First-principles data

At the DFT-r2SCAN level, In2Ti3Se6 (indium titanium selenide) [P-1] shows a formation enthalpy of -1.06 eV atom⁻¹.
At the DFT-r2SCAN level, La2Ag2In3 [Cmcm] shows a formation enthalpy of -0.47 eV atom⁻¹.
At the DFT-r2SCAN level, SrAgPuS3 (strontium silver plutonium sulfide) [Cmcm] shows a formation enthalpy of -1.74 eV atom⁻¹.
According to DFT-r2SCAN, intermetallic Au2MnIn [Fm-3m] has a formation enthalpy of -0.25 eV atom⁻¹.
At the DFT-r2SCAN level, Li2CaLaF8 [I-4] shows a formation enthalpy of -3.52 eV atom⁻¹.
At the r2SCAN+rVV10 level, BaAgBiS3 (barium silver bismuth sulfide) [P21/m] shows a formation enthalpy of -1.06 eV atom⁻¹.
According to DFT-r2SCAN, CuCm3SnS7 [P63] has a formation enthalpy of -1.60 eV atom⁻¹.
According to DFT-r2SCAN, intermetallic LaCu2Al2 [I4/mmm] has a formation enthalpy of -0.42 eV atom⁻¹.
At the DFT-r2SCAN level, FeNi [P-3m1] shows a formation enthalpy of 0.02 eV atom⁻¹.
According to DFT-r2SCAN, Na2CaS3 (sodium calcium sulfide) [P-1] has a formation enthalpy of -1.41 eV atom⁻¹.
At the r2SCAN+rVV10 level, Cl12LuRb4Sb [P4/mmm] shows a formation enthalpy of -2.00 eV atom⁻¹.
According to DFT-r2SCAN, Al5P3S3 [Pmm2] has a formation enthalpy of -0.96 eV atom⁻¹.
According to DFT-r2SCAN, Rb3AmO4 (rubidium americium oxide) [P2/c] has a formation enthalpy of -2.05 eV atom⁻¹.
At the DFT-r2SCAN level, Pu3B2N4 [Immm] shows a formation enthalpy of -1.41 eV atom⁻¹.
At the DFT-r2SCAN level, intermetallic ScZr [Cmcm] shows a formation enthalpy of 0.00 eV atom⁻¹.
At the r2SCAN+rVV10 level, RbNa2ScCl6 (rubidium sodium scandium chloride) [C2] shows a formation enthalpy of -2.33 eV atom⁻¹.
According to r2SCAN+rVV10, Ca2Po3Sr [Immm] has a formation enthalpy of -1.67 eV atom⁻¹.
According to DFT-r2SCAN, BaFSi [R-3m] has a formation enthalpy of -2.24 eV atom⁻¹.
According to r2SCAN+U+rVV10, KFe2Br8 (potassium iron bromide) [C2/m] has a formation enthalpy of -0.74 eV atom⁻¹.
At the r2SCAN+U level, Li2PuCl6 (lithium plutonium chloride) [P42/mnm] shows a formation enthalpy of -2.04 eV atom⁻¹.
According to DFT-r2SCAN, intermetallic Ba3Pd2In4 [C2/m] has a formation enthalpy of -0.56 eV atom⁻¹.
At the r2SCAN+U level, Sr3NiTc2O9 (strontium nickel technetium oxide) [P-3m1] shows a formation enthalpy of -2.38 eV atom⁻¹.
According to DFT-r2SCAN, Y5ZrZn6 [Cmmm] has a formation enthalpy of -0.35 eV atom⁻¹.
At the DFT-r2SCAN level, lutetium(III) sulfide [Pnma] shows a formation enthalpy of -2.27 eV atom⁻¹.